Calculated properties

At the LAK on r2SCAN geometries level, an O atom (bonded to 2 In and 1 Zn; 3.73 Å from the defect) at an O vacancy (charge 0; the missing O was bonded to 2 In and 1 Zn; nearest metals Zn at 1.7 Å, In at 1.8 Å, In at 2.3 Å, Ga at 3.2 Å and Ga at 3.2 Å) in amorphous InGaZnO₄ quenched at 270 K/ps (remark: such values missed their lab check; a learned potential made the glass) shows a C_Q(¹⁷O) of 3.23 MHz.